First-principles data

Calculations on conduction-band electrons in SnZnF$_{4}$ (P-1) with r2SCAN+SOC yield a peak thermoelectric power factor per relaxation time at 600 K for a thermopower magnitude of 100 μV/K or more of 10 ×10¹⁰ W/(m K² s) and a peak thermoelectric power factor per relaxation time at 900 K for a thermopower magnitude of 100 μV/K or more of 24 ×10¹⁰ W/(m K² s).
With HSE06+SOC, we obtain for electrons in Ag2InGaTe4 (I-4) a peak thermoelectric power factor per relaxation time at 600 K for a thermopower magnitude of 100 μV/K or more of 3.1 ×10¹⁰ W/(m K² s) and a peak thermoelectric power factor per relaxation time at 900 K for a thermopower magnitude of 100 μV/K or more of 6.5 ×10¹⁰ W/(m K² s).
With r2SCAN+SOC, we obtain for conduction-band electrons in SnAuLa$_{3}$S$_{7}$ (P6$_{3}$) a maximum power factor divided by relaxation time at 300 K of 16 ×10¹⁰ W/(m K² s), a maximum power factor divided by relaxation time at 600 K of 22 ×10¹⁰ W/(m K² s) and a maximum power factor divided by relaxation time at 900 K of 23 ×10¹⁰ W/(m K² s).
With r2SCAN+SOC, we obtain for holes in InGaAl2O6 (C2/c) a maximum power factor divided by relaxation time at 300 K of 7.8 ×10¹⁰ W/(m K² s), a maximum power factor divided by relaxation time at 600 K of 11 ×10¹⁰ W/(m K² s) and a maximum power factor divided by relaxation time at 900 K of 11 ×10¹⁰ W/(m K² s).
With HSE06+SOC, we obtain for conduction-band electrons in BeLiAs (P4/nmm) a peak thermoelectric power factor per relaxation time at 300 K for a thermopower magnitude of 100 μV/K or more of 4.4 ×10¹⁰ W/(m K² s).
Calculations on electrons in Tm(HCO2)3 (R3m) with r2SCAN+SOC yield a maximum power factor divided by relaxation time at 300 K of 9.3 ×10¹⁰ W/(m K² s), a maximum power factor divided by relaxation time at 600 K of 25 ×10¹⁰ W/(m K² s) and a maximum power factor divided by relaxation time at 900 K of 42 ×10¹⁰ W/(m K² s).
With r2SCAN+SOC, we obtain for free holes in TaCu$_{2}$TlS$_{4}$ (Ama2) a maximum power factor divided by relaxation time at 300 K of 13 ×10¹⁰ W/(m K² s), a maximum power factor divided by relaxation time at 600 K of 24 ×10¹⁰ W/(m K² s) and a maximum power factor divided by relaxation time at 900 K of 29 ×10¹⁰ W/(m K² s).
Calculations on conduction-band electrons in Al$_{3}$Ir (P6$_{3}$/mmc) with r2SCAN+SOC (remark: The undoped crystal's own electrons and holes change the coefficient by 10 μV/K or more up to 10²¹ per cm³ at 300 K, up to 10²¹ at 600 K and up to 10²¹ at 900 K, and the second set's often at heavier doping and lower temperature too. Those values hang on the overlap, and on giving electrons and holes the same relaxation time. HSE06 gives these bands no gap) yield a maximum power factor divided by relaxation time at 300 K of 0.40 ×10¹⁰ W/(m K² s), a maximum power factor divided by relaxation time at 600 K of 1.0 ×10¹⁰ W/(m K² s) and a maximum power factor divided by relaxation time at 900 K of 1.2 ×10¹⁰ W/(m K² s).
With HSE06+SOC, we obtain for conduction-band electrons in In$_{2}$BaAs$_{2}$ (P2/m) a peak thermoelectric power factor per relaxation time at 300 K for a thermopower magnitude of 100 μV/K or more of 1.5 ×10¹⁰ W/(m K² s) and a peak thermoelectric power factor per relaxation time at 600 K for a thermopower magnitude of 100 μV/K or more of 4.9 ×10¹⁰ W/(m K² s).
Calculations on electrons in SrLaAlS4 (P21/m) with HSE06+SOC yield a maximum power factor divided by relaxation time at 300 K of 3.1 ×10¹⁰ W/(m K² s), a maximum power factor divided by relaxation time at 600 K of 9.6 ×10¹⁰ W/(m K² s) and a maximum power factor divided by relaxation time at 900 K of 16 ×10¹⁰ W/(m K² s).
With r2SCAN+SOC, we obtain for electrons in SrZnOSe (P63mc) a peak thermoelectric power factor per relaxation time at 600 K for a thermopower magnitude of 100 μV/K or more of 5.7 ×10¹⁰ W/(m K² s) and a peak thermoelectric power factor per relaxation time at 900 K for a thermopower magnitude of 100 μV/K or more of 11 ×10¹⁰ W/(m K² s).
Calculations on conduction-band electrons in HfSc$_{2}$Ag$_{2}$S$_{6}$ (P-31m) with HSE06+SOC yield a maximum power factor divided by relaxation time at 300 K of 15 ×10¹⁰ W/(m K² s), a maximum power factor divided by relaxation time at 600 K of 36 ×10¹⁰ W/(m K² s) and a maximum power factor divided by relaxation time at 900 K of 58 ×10¹⁰ W/(m K² s).